Simulation summary

Calculations on a neutral Ge vacancy in Ni9Al2Ge [P4/mmm] (48-atom cell, from the pure elements) with DFT-r2SCAN yield a ΔEf of 2.82 eV.
Calculations on neutral Zr_Mo in HfZrMoN3 [#186] (48-atom cell, from the pure elements) with DFT-r2SCAN yield a ΔEf of -4.51 eV.
Calculations on InBiSb2Ga2Te9 [#8] with rev-vdW-DF2 yield an average distance d_avg from Bi to the 6 nearest atoms of 3.158 Å and an average distance d_avg from In to the 6 nearest atoms of 3.049 Å.
With MS1, we obtain for CsMg2Cd2As3 [#99] a calculated largest gap near EF of 1.163 eV and a calculated energy gap between occupied and unoccupied states of 1.163 eV.
Calculations on Au_Mo in molybdenum monoboride (MoB) [#15] (1 in 14) with r2SCAN-L yield a density of states N(E) averaged over approximately EF ± 0.4 eV of 0.437 states/eV per atom.
Calculations on neutral v_P in CaNi4AsP2 [#123] (32-atom cell, from the pure elements) with MACE-MPA-0 (machine-learned potential) yield a ΔEf of 2.56 eV.
With DFT-HSE06, we obtain for Pd2AuSn [#123] a density of states N(E) averaged over approximately EF ± 0.4 eV of 0.355 states/eV per atom.
With DFT-PBEsol, we obtain for MgAlFe2Ni4C2 [#139] a ρ of 6.742 g cm⁻³, an average nearest-neighbor distance of 2.013 Å, a lattice parameter a of 5.317 Å, a c-axis length of 7.350 Å, an average distance d_avg from Mg to the 12 nearest atoms of 2.639 Å and an average distance d_avg from Al to the 12 nearest atoms of 2.639 Å.
Calculations on P_N (site 3 of 3) in Mg3MoN4 [#31] (1 in 16) with DFT-r2SCAN yield a lattice parameter a of 6.822 Å, a lattice parameter b of 5.898 Å, a c-axis length of 5.280 Å, a mean dopant–neighbour distance over the 4 closest atoms of 2.391 Å and a per-atom volume change ΔV/V0 of 4.129 %.
Calculations on Ag_Sn (10-fold site) in Pt2Sn3 [#194] (5.56% Ag) with DFT-PBEsol yield a density of states N(E) averaged over approximately EF ± 0.4 eV of 0.332 states/eV per atom.
Calculations on barium bismuthate (BaBiO3) [#2] with OFR2 yield a density of states N(E) averaged over approximately EF ± 0.4 eV of 0.064 states/eV per atom.
Calculations on MnCu4In(10-10) surface [#186] (12.7 Å film) with DFT-HSE06 (remark: doubtful: the result may have an error that comes from the set-up or the analysis) yield a largest local magnetic moment (spin contribution) of 4.475 μB.